First-principles data

[optB88-vdW//rev-vdW-DF2] CH3CH* → CH3C* + H* on the Si-terminated CoSi2(111) surface (remark: not checked against measurements): reaction energy at infinite separation of the adsorbed species = 0.71 eV
[r2SCAN+rVV10] bare W(110), reaction [C6H4N3]H* + HfCp(NMe2)3 → [C6H4N3]Hf(C5H5)(NMe2)2* + HNMe2 (HfCp(NMe2)3 = (cyclopentadienyl)tris(dimethylamido)hafnium) at a full inhibitor layer of benzotriazole (bound by benzotriazole → C6H5N3*; 2.0 per nm²), 1.48 nm² cell (remark: not checked against measurements): overall reaction energy, separated reactants to separated products = -0.76 eV
[ωB97X-D3(BJ)] gaseous La(SH)⁻, doublet, anion of: (sulfanyl)lanthanum: Hirshfeld partial charge on lanthanum = -0.57 e, SH group Hirshfeld charge = -0.42 e, Hirshfeld spin on La = 0.97, Hirshfeld spin population on the sulfanyl ligand = 0.03
[ωB97M-V//PBE0-D3(BJ)] gas-phase reaction InMe2(Me-amd) → InMe2 + Me-amd, Me-amd: N,N'-dimethylacetamidinato (remark: not checked against measurements): bond dissociation enthalpy, ΔH_298 = 353.9 kJ/mol, G(products) − G(reactants) at 298 K and 1 bar = 297 kJ/mol, G(products) − G(reactants) at 500 K and 1 bar = 257 kJ/mol, G(products) − G(reactants) at 700 K and 1 bar = 216 kJ/mol
[PBE0-D3(BJ) on r2SCAN+rVV10 geometries] amorphous Na2Si2O5, reaction Na-O + H2O → Na-OH + H-O of one molecule with one Na-O bond, at one 2.23 Å bond picked as typical, with the attacked Na bonded to 5 O, and the leaving O to 1 Si and 3 Na at angles of 97°, 97° and 134° to the bond (remark: barely checked against measurements; a learned potential made the glass; other bonds change too; probably about 0.2 eV too low, to judge by coupled cluster on molecules; the search is unsure in glasses with a metal; the attacked bond doesn't fully break): saddle-point energy (isolated molecule + pristine glass taken as zero) = 0.72 eV
[ωB97M-V//r2SCAN+rVV10] TMA adsorbed on Cl-terminated Si(111) with one Cl per outermost Si atom, intact molecule, surface coverage 0.87 nm^-2 (remark: not checked against measurements; at best metastable, as a reacted form is lower in r2SCAN+rVV10): adsorption energy referenced to half a gas-phase Al2Me6 dimer = 0.06 eV
[RPBE on rescaled PBEsol geometries] NiSi2, A step (close-packed, with a square microfacet) on the (111) surface, fluorite structure, unreconstructed, terrace ending in a whole Si-Ni-Si layer, one layer high, from the vicinal (112) surface with terraces 8.8 Å wide, third lowest-energy edge termination in PBEsol at midway chemical potentials, whose least coordinated atom is Ni with 4 neighbours, with 1 fewer Si atom per period than the crystal and its terraces would have (remark: the same calculation in r2SCAN+rVV10 missed its lab check): E_step per period (μ halfway between the pure-element limits) = 704 meV, step formation energy β per unit length (chemical potentials halfway between the elemental limits) = 181.8 meV/Å, step formation energy per period in the Ni-rich limit (μ_Ni of pure Ni) = 470 meV, step formation energy per period in the Si-rich limit (μ_Si of pure Si) = 938 meV
[r2SCAN meta-GGA] amorphous form of InGaZnO4, H atom (of a hydroxyl; nearest O at 0.981 and 1.90 Å; its O has In at 2.14 Å (which has 6 O), Zn at 2.21 Å (6 O)) at interstitial H (charge +1; as a hydroxyl; nearest metals Zn at 2.5 Å, Zn at 2.5 Å, In at 2.6 Å, In at 2.8 Å and In at 3.1 Å) (remark: such values missed their lab check, which had only other elements; a learned potential made the glass; includes a lasting rearrangement of the glass): ²H quadrupole coupling C_Q (eQV_zz/h) = 0.246 MHz, asymmetry parameter of the nuclear quadrupole interaction = 0.09
[r2SCAN ΔSCF on r2SCAN+rVV10 geometries] Ru(0001) with 1 ML of H in fcc sites, O atom (bonded to 3 Ru of the surface) of adsorbed atomic O, areal coverage of 0.99 per square nanometer (remark: at best metastable, as a reacted form is lower; a bond of the surface opens): O 1s core-level binding energy (CLBE, Fermi-level reference, aligned to one measured peak) = 529.97 eV
[HSE06 ΔSCF on r2SCAN+rVV10 geometries] OH-terminated amorphous SiO2 (4.1 OH nm⁻²), C atom (in C2H6NSi; bonded to 2 H, N and Si) of the adsorbed product of the step O-SiH(NMe2)2* → O-SiH(NMeCH2)* + HNMe2 (earlier: SiH(NMe2)3 binds at O-H and loses NMe2 as HNMe2), areal coverage of 0.69 per square nanometer (remark: not checked against measurements; one small patch, and a learned potential made the glass; the surface is metastable, as it has a lower form; the product may have lower forms): C 1s core-electron binding energy shift (ΔCEBE) from C attached to 3 H and one N in gaseous (Me2N)3SiH = -0.24 eV
[HSE06 on r2SCAN+rVV10 geometries] α-PbO2-type TiO2 with 1 Sc for Ti and 1 P for Ti in 8 formula units, lowest arrangement found, stress-free, space group P1 (remark: not checked against measurements; the α-PbO2-type cell is partly reconstructed; the α-PbO2-type cell's phonons weren't tested): computed energy gap = 4.2 eV
[rev-vdW-DF2//r2SCAN+rVV10] amorphous HfO2 with 6.7 OH per nm², reaction OH* + HexSH → C6H13S* + H2O (HexSH = hexanethiol), 1.19 nm² cell (remark: not checked against measurements; one patch of a glass that a learned potential made): ΔEr for forming the adsorbed products from the non-interacting reactants = -0.96 eV, overall reaction energy, separated reactants to separated products = -0.24 eV, product desorption energy = 0.72 eV
[harmonic transition-state theory on optB88-vdW//rev-vdW-DF2] elementary step *Si2H6 → 2 *SiH3 on Mo(110) in the presence of 2.7 preadsorbed N(CH3)2 species per nm², surface cell area 1.12 nm² (remark: the same calculation in rev-vdW-DF2 missed its lab check on clean surfaces' barriers; only an estimate, as no saddle converged; may be too fast, as any rise to the separated fragments isn't counted; a reactant or product has no intact minimum): base-10 logarithm of the per-site reverse rate constant in s⁻¹ at 300 °C and unit coverages = -21.1
[ωB97M-V//ωB97X-D3(BJ)] dissociative electron ionisation of an isolated TiCl4 molecule into TiCl3⁺, atomic chlorine and 2 outgoing electrons (remark: not checked against measurements): thermochemical threshold Eth(0 K) = 12.79 eV
[PBE0-D3(BJ)//ωB97X-D3(BJ)] FeCl2 + O⁻ channel of DEA to gaseous FeOCl2 (remark: not checked against measurements): thermochemical threshold Eth(0 K) = 0.75 eV
[r2SCAN meta-GGA] β-Si3N4 in P63/m, interstitial Si, net spin 1 μB at charge -1 and 0 μB at charge -2 (remark: from an extrapolated curve; such barriers missed their lab check, and real ones can be far lower): classical hole capture barrier at charge -2 from the configuration coordinate diagram = 2.39 eV
[binary-encounter-Bethe (BEB) theory on Hartree-Fock orbitals with an ωB97M-V threshold] gaseous YO(OH), name: hydroxooxoyttrium (remark: not checked against measurements; Hartree-Fock's electronic state may differ from DFT's): total ionisation cross section σ_ion for 10 eV electrons = 0.394 Å², total ionisation cross section σ_ion for 12 eV electrons = 1.13 Å², total ionisation cross section σ_ion for 15 eV electrons = 2.45 Å², total ionisation cross section σ_ion for 20 eV electrons = 4.27 Å², total ionisation cross section σ_ion for 30 eV electrons = 6.50 Å², total ionisation cross section σ_ion for 50 eV electrons = 8.46 Å²
[HSE06 hybrid DFT] O vacancy with 2 N in place of 2 O beside it near the interface of amorphous Al2O3 on bixbyite In2O3(001), 0.1 Å from interface 1 on the amorphous Al2O3 side (remark: one site in one model; shallow levels aren't counted; includes a wider rearrangement of the stack): q_stable (EF = E_VBM of bixbyite In2O3) = 3 e, stable charge state with the Fermi level at the conduction band minimum of bixbyite In2O3 = 0.00 e
[HSE06 ΔSCF on r2SCAN geometries] amorphous indium gallium zinc oxide with an atomic ratio of In:Ga:Zn = 1:1:2, O atom (of those within 4 Å) whose 1s level changes most at an O vacancy holding one H (charge +1) (remark: not checked against measurements; a learned potential made the glass; without the cell's charged background, about 0.2 eV higher per unit of positive charge; some sites include a lasting rearrangement of the glass): ΔEB(O 1s) relative to the O average in the defect-free film (mean of 17 sites) = 0.24 eV, Eb(O 1s, lowest of 17 sites) − Eb(O 1s, defect-free film mean) = -0.96 eV, O 1s core-level shift (CLS) from the mean O 1s BE of the defect-free film, maximum across 17 sites = 0.81 eV
[PW6B95-D3(BJ)//ωB97X-D3(BJ)] the gas-phase reaction CH3CH2OH + cyclo[NHSiH2NHSiH2] → CH3CH2OSiH2NHSiH2NH2, second reactant: a molecular model of a silazane ring of two Si; surface modeled: silicon nitride (remark: not checked against measurements; a structure keeps a stray imaginary mode): enthalpy change from reactants to products at 298 K = -131.4 kJ/mol
[HSE06 ΔSCF on r2SCAN+rVV10 geometries] bare MgO (100) substrate, surface Mg atom (bonded to 5 O, and to C of the adsorbate; 0.1 Å above the adsorbate-free surface's top heavy atom) beside intact adsorbed CF2, areal coverage of 0.71 per square nanometer (remark: its lab check passed, but had no case like this; at best metastable, as a reacted form is lower): Mg 2p3/2 relative binding energy (substrate line set to zero) = 0.38 eV
[RPBE] Σ3 (112) twin boundary in B20 CoSi (remark: not checked against measurements): excess energy of the grain boundary per unit area = 1.031 J/m²
[rev-vdW-DF2] scission of HI* to H* + I* on MnP-structured RhSi(011) with Si termination (axes b < a < c) (remark: this method missed its lab check; the saddle is mainly another motion than the bond's breaking): activation barrier relative to the adsorbed reactant = 0.19 eV, transition-state energy relative to the gas-phase reactant = -0.28 eV
[RPBE//rev-vdW-DF2] deposition of solid Co from Co(CO)4 vapor with release of 4 CO(g) (remark: this method missed its lab check, putting depositions too far uphill): electronic energy of reaction = 2.20 eV, reaction Gibbs energy at 200 °C with all gaseous species at partial pressures of 1 bar = 0.11 eV, reaction Gibbs energy at 300 °C with all gaseous species at partial pressures of 1 bar = -0.28 eV, reaction Gibbs energy at 400 °C with all gaseous species at partial pressures of 1 bar = -0.67 eV
[LAK on r2SCAN geometries] amorphous In-Zn oxide (In:Zn = 5:1), O atom (neighbours Zn at 1.99 Å (which has 4 O), In at 2.04 Å (4 O), In at 2.19 Å (6 O), In at 2.35 Å (6 O); 3.23 Å from the defect) at an O vacancy holding one H (charge +1; as H on metal; the missing O was bonded to 3 In and 1 Zn; nearest metals In at 2.0 Å, Zn at 2.5 Å, In at 2.6 Å, In at 2.8 Å and In at 3.0 Å) (remark: such values missed their lab check; a learned potential made the glass): C_Q(¹⁷O) = -2.83 MHz, asymmetry parameter of the nuclear quadrupole interaction = 0.88
[B2GP-PLYP-D3(BJ)//ωB97X-D3(BJ)] the gas-phase dissociative ionization e⁻ + SnH(NMe2)2 → SnH(NMe2) + NMe2⁺ + 2 e⁻ (remark: not checked against measurements; a ground state's spin is unsure; the ion is taken intact, though it has a lower isomer): thermochemical threshold Eth(0 K) = 9.78 eV
[HSE06 hybrid DFT] interstitial H near the interface of amorphous SiO2 on amorphous InGaZnO4 (model 2), 3.5 Å into the amorphous InGaZnO4 from interface 2, bonded to 1 O at charge +1, bonded to 1 Ga + 1 In at charge -1 (remark: one site in one model; one charge is only metastable; a charge may be bound only by the small cell; its depth differs with its charge; this method missed its lab check; includes rebonding): optical (vertical) transition level ε_opt(0→+1) with respect to the valence band maximum of amorphous InGaZnO4 = -0.05 eV, ionic relaxation energy in charge state +1 after a vertical transition from charge state 0 = 6.68 eV, 1D configuration coordinate offset ΔQ, charge states +1/0 = 14.8 amu^½ Å
[ωB97M-V//ωB97X-D3(BJ)] gaseous HfCpH, name: (cyclopentadienyl)hydridohafnium (remark: not checked against measurements; a ground state's spin is unsure; spin-contaminated; a structure keeps a stray imaginary mode): vertical ionization energy = 6.60 eV, adiabatic IE = 6.23 eV, EA_v = 0.27 eV, EA_ad = 0.30 eV
[rev-vdW-DF2 on r2SCAN+rVV10 geometries] porous OSG (SiCOH) with CH3/Si = 2/3 (Si27C18O45H54 cell), reaction Si-CH3 + NH3 → Si-NH2 + CH4 of one molecule with one Si-CH3 bond, mean value for 3 representative bonds (remark: the same calculation in r2SCAN+rVV10 missed its lab check on reaction energies; the glass is a bond-switching model): energy change on reaction (starting from the free gas and the empty glass, by-product lost to the gas phase, negative if energetically favoured) = -0.61 eV
[r2SCAN+rVV10] perovskite superlattice with SrTiO3 and CaTiO3 layered parallel to the (111) plane, 3 cation planes alternating with 1, at zero stress, P1 space group, pseudo-cubic axes ordered a ≤ b ≤ c (remark: not checked against measurements; functionals disagree on how polar it is; omits the quantum motion that keeps real SrTiO3 non-polar): mean Ti polar displacement ⟨ua⟩ = 0.054 angstrom, mean polar off-centring of titanium along the b axis = 0.056 angstrom, avg. Ti polar shift ∥ c = 0.054 angstrom
[r2SCAN+rVV10] clean NiSi(010) slab (Miller indices referred to the Pnma cell with b shortest), surface Si atom (bonded to 4 Ni and Si, and to Cl of the adsorbate; 0.1 Å above the adsorbate-free surface's top heavy atom) beside reacted SiCl4 (split into Cl3Si (on Ni and Si) and Cl (on Si)), areal coverage of 0.89 per square nanometer (remark: the thin slab distorts; the surface is metastable, as it has a lower form; other products may be lower): shortest Si-Ni bond distance = 2.26 angstrom, largest bond length d(Si–Ni) = 2.43 angstrom, bond distance R(Si–Si) = 2.47 angstrom, bond length between surface Si and adsorbate Cl = 2.09 angstrom
[RPBE on r2SCAN geometries] Cu in Fm-3m, Pd on Cu's site at the top of the slip by 1/6[11-2] on (111) (remark: not checked against measurements): E_seg at the site nearest the fault plane, negative for binding = -0.023 eV